Calculated properties

amorphous SiO2 with 4.1 Si-CH3 per nm², recoil ejection of H from the surface, PKA: outermost H with 1 H–C bond to the surface, direction: outward normal, cell: 1.45 nm², temperature: 0 K / HSE06 on r2SCAN geometries (remark: not checked against measurements; a learned potential made the glass) / neutral H removal energy at frozen geometry 4.89 eV
Si(100)-(2×1), with one H on each dimer atom, then modified (added HCl: 1.7 per nm²), recoil ejection of SiH2 from the surface, kick along the outward normal to the group SiH2 as a whole, which has 2 Si-Si bonds to the surface and whose Si lies 1.82 Å below the highest atom, 1.18 nm² cell at 0 K / r2SCAN+rVV10 on r2SCAN geometries (remark: the same calculation in r2SCAN missed its lab check on differences between elements' cohesive energies) / neutral SiH2 removal energy at frozen geometry 5.32 eV
initially bare TiN(100), then modified (N replaced by 2 O: 1.4 per nm²), recoil ejection of TiO from the surface, kick along the outward normal to the group TiO as a whole, which has 4 Ti-N and 1 Ti-O bonds to the surface and whose Ti lies 1.65 Å below the highest atom, 0.71 nm² cell at 0 K / r²SCAN (remark: not checked against measurements) / neutral TiO removal energy at frozen geometry 7.35 eV
fluorinated (-111)-oriented surface of monoclinic-phase HfO2 with fluorine at 18.3 atoms per square nanometre, recoil ejection of O from the surface, kick 25° from the outward normal at a random open azimuth to the O atom, which has 3 O-Hf bonds to the surface and lies 1.84 Å below the highest atom, 1.31 nm² cell at 0 K / r2SCAN+rVV10 on r2SCAN geometries (remark: not checked against measurements) / neutral O removal energy at frozen geometry 10.01 eV
slab of Si0.5Ge0.5(100)-(2×1) with each dimer atom capped by a single H and HCl subsequently added at an areal density of 0.8 nm⁻², recoil ejection of GeH2 from the surface, kick along the outward normal to the group GeH2 as a whole, which has 1 Ge-Si and 1 Ge-Ge bonds to the surface and whose Ge lies 1.76 Å below the highest atom, 1.22 nm² cell at 0 K / RPBE on r2SCAN geometries (remark: not checked against measurements) / neutral GeH2 removal energy at frozen geometry 3.51 eV
NH2- and NH-terminated a-Si3N4 (rearranged structure), recoil ejection of H from the surface, PKA: outermost H with 1 H–N bond to the surface, direction: outward normal, cell: 1.16 nm², temperature: 0 K / RPBE on r2SCAN geometries (remark: not checked against measurements; a learned potential made the glass) / neutral H removal energy at frozen geometry 5.04 eV